{"compound": "AlCu6Mn", "space_group": "P-6m2, #187", "method": "r2SCAN meta-GGA", "total magnetic moment per atom [μB/atom]": 0.0}
{"compound": "La8Sn3Sb3", "space_group": "C2", "method": "r2SCAN+rVV10", "total magnetic moment per atom [μB/atom]": 0.1}
{"compound": "ClCs4O12", "space_group": "Im-3, #204", "method": "r2SCAN meta-GGA", "total magnetic moment per atom [μB/atom]": 0.2}
{"compound": "Ag6MgF12", "space_group": "R-3", "method": "r2SCAN meta-GGA", "total magnetic moment per atom [μB/atom]": 0.2}
{"compound": "Cs3Be2Br8", "space_group": "R-3m", "method": "r2SCAN+rVV10", "total magnetic moment per atom [μB/atom]": 0.1}
{"compound": "MnPt5Zn4", "space_group": "P4/mmm, #123", "method": "r2SCAN meta-GGA", "total magnetic moment per atom [μB/atom]": 0.0}
{"compound": "CeHSe", "space_group": "P63/mmc, #194", "method": "r2SCAN meta-GGA", "total magnetic moment per atom [μB/atom]": 0.3}
{"compound": "CrFeV6", "space_group": "C2/m, #12", "method": "r2SCAN meta-GGA", "total magnetic moment per atom [μB/atom]": 0.0}